Simulation summary

tetragonal SrRu2SiP (space group I4mm, No. 107) was studied in PET-OMat-S (machine-learned potential), where its wavenumber of the lowest-lying optical phonon at the Brillouin zone centre (negative if imaginary) equals 116.8 1/cm. WNi5Al4 (space group P4/mmm) (-1.5% biaxial strain in the (001) plane) was studied in r2SCAN meta-GGA, where its ε_zz (z normal to the (001) plane) equals 2.083 %.